First-principles data

Zn2Si [Fm-3m], -2% biaxial strain in the (001) plane | LDA | electronic DOS in a window of about ±0.2 eV centered on the Fermi energy 0.220 states/eV per atom | mean Fermi speed 9.980 10⁵ m/s | elastic strain energy 3.800 meV/atom | mean in-plane stress σ_∥ (positive = tensile) -1.894 GPa
TiMoS3Se [Cm], lattice parameters set to TiZrS3Se values | vdW-DF-cx+SOC | electronic DOS in a window of about ±0.2 eV centered on the Fermi energy 0.644 states/eV per atom | maximum spin magnetic moment on a single atom 1.208 μ_B | maximum absolute local orbital moment 0.044 μ_B
LuPb [Cmcm] | LDA | electronic DOS in a window of about ±0.2 eV centered on the Fermi energy 0.536 states/eV per atom | mean Fermi speed 5.023 10⁵ m/s
Ag8Ga [I4/mmm] | HSE06 | electronic DOS in a window of about ±0.2 eV centered on the Fermi energy 0.244 states/eV per atom